Computed values

| compound | space group | case | method | remark | result |
|---|---|---|---|---|---|
| trigonal Ca2In2S5 | #164 | - | r2SCAN+rVV10 | - | volume 24.9 Å^3/atom |
| orthorhombic Ca2CdSb2 | #62 | - | r2SCAN+rVV10 | - | magnetization M 0.00 μ_B/atom |
| orthorhombic CsFeO2 | #19 | - | DFT (r2SCAN) | - | ΔEf -1.79 eV/atom |
| orthorhombic calcium pentafluoroaluminate (CaAlF5) | #62 | - | DFT (r2SCAN) | - | mass per unit volume 2.94 g/cc; atomization energy per atom 5.46 eV/atom |
| triclinic LiV3O6 | #2 | - | DFT (r2SCAN) | - | magnetization M 0.40 μ_B/atom |
| BeGeP2 | Pna21 | - | DFT (r2SCAN) | - | volume 17.5 Å^3/atom |
| tetragonal lithium tetrafluoroborate (LiBF4) | #121 | - | r2SCAN+rVV10 | - | shear modulus 19 GPa; Young's modulus E 48 GPa |
| monoclinic AuS2I | #12 | - | r2SCAN+rVV10 | - | mass per unit volume 6.43 g/cc; formation energy ΔEcp relative to the most competing phases 59 meV atom⁻¹; atomization energy per atom 2.84 eV/atom |
| CsNa2VO4 | I-42m | - | DFT (r2SCAN) | - | calculated dE_g/d ln V -0.17 eV; band gap pressure coefficient 3.9 meV per GPa; calculated volume deformation potential of the minimum direct band gap -1.27 eV |
| tetragonal Pa2Ir2In | #127 | - | DFT (r2SCAN) | - | ΔEf -0.88 eV/atom |
| RaMnO2 | P21/c | - | r2SCAN+U | - | volume 17.7 Å^3/atom |
| cubic Ca2AuSb | #225 | - | HSE06 with spin-orbit coupling | - | offset of the lowest direct bandgap above the fundamental bandgap (HSE06 hybrid functional with spin–orbit interaction) 0.00 eV; HSE06 band gap reduction due to spin-orbit coupling 0.25 eV |
| NaLiTiO3 | C2/m | - | DFT (r2SCAN) | - | shear modulus 75 GPa; Young's modulus E 185 GPa |
| hexagonal EuNi2Ir3 | #191 | - | DFT (r2SCAN) | - | mass per unit volume 14.72 g/cc; formation energy ΔEcp relative to the most competing phases 1 meV atom⁻¹; atomization energy per atom 5.77 eV/atom; electronic density of states at the Fermi level N(EF) 1.40 per eV per atom |
| trigonal Ca2YH7 | #156 | - | DFT (r2SCAN) | - | magnetization M 0.00 μ_B/atom |
| antiperovskite Fe3PtN | - | - | DFT (PBEsol) | - | calculated energy band gap 0.00 eV |
| LiLa4CoO8 | C2/m | - | r2SCAN+U | - | volume 12.9 Å^3/atom |
| tetragonal antimony oxybromide (SbOBr) | #129 | - | r2SCAN+D4 | - | magnetization M 0.00 μ_B/atom |
| Li2Cu2GeO5 | C2 | - | DFT (r2SCAN) | - | ΔEf -1.43 eV/atom |
| monoclinic Mn2VO4 | #8 | - | r2SCAN+U | - | volume 11.2 Å^3/atom |
| BiCu2I5 | Cm | - | hybrid DFT (HSE06) | - | calculated energy band gap 1.70 eV |
| orthorhombic sodium copper trifluoride (NaCuF3) | #72 | - | DFT (r2SCAN) | - | volume 12.0 Å^3/atom |
| monoclinic antimony(III) oxyfluoride (SbOF) | #11 | - | r2SCAN+rVV10 | - | ΔEf -1.91 eV/atom |
| rhombohedral Tl2Pb3Se4 | #166 | - | DFT (r2SCAN) | - | magnetization M 0.00 μ_B/atom |
| tetragonal Rb3PdH3 | #123 | - | DFT (r2SCAN) | - | mass per unit volume 3.48 g/cc; formation energy ΔEcp relative to the most competing phases 39 meV atom⁻¹; atomization energy per atom 2.15 eV/atom |
| tetragonal tungsten oxytrichloride (WOCl3) | #102 | - | r2SCAN+rVV10 | - | volume 21.6 Å^3/atom |
| rhombohedral zinc hexafluorozirconate (ZnZrF6) | #148 | NSP calculation | DFT (r2SCAN) | - | calculated energy band gap 6.62 eV |
| orthorhombic Nb3B3C | #63 | - | DFT (r2SCAN) | - | shear modulus 203 GPa; Young's modulus E 492 GPa |
| triclinic Cs3NiGeO5 | #2 | - | r2SCAN+U | - | calculated energy band gap 1.82 eV |
| hexagonal lanthanum fluoride (LaF3) | #194 | - | optB86b-vdW | - | magnetization M 0.00 μ_B/atom |
| orthorhombic chromium(III) oxychloride (CrOCl) | #59 | - | r2SCAN+U+rVV10 | the magnetic order is undecided | magnetization M 1.00 μ_B/atom |
| rhombohedral CsGa19Ge17Te18 | #160 | - | r2SCAN+rVV10 | - | ΔEf -0.29 eV/atom |